Q: What does r²SCAN give for HfZrPt₂AlBi (space group No. 82)?
A: The volume is 21.2 A^3/atom.

Task: estimate the r²SCAN result for a Pd atom occupying a Rh lattice site (Pd_Rh) in LaRhC₂ (space group No. 76) (1 out of 8).
Answer: lattice constant a 3.983 Å, c-axis length 15.37 Å, ⟨dNN⟩ (dopant site, 4-fold coordination) 2.149 Å and ΔV_atom/V_atom 0.397 %

Q: What does PET-OMat-S (machine-learned potential) give for a neutral Ru-on-Al antisite in RuRhAlSi (space group F-43m) (32-atom cell, from the pure elements)?
A: The E_form is 3.22 eV.

Q: What does PBEsol give for the (100) surface of RhPdAs (space group P4/nmm) (9.6 Å film)?
A: The mean density of states in a window of roughly ±0.2 eV centred on EF is 0.488 states/eV per atom.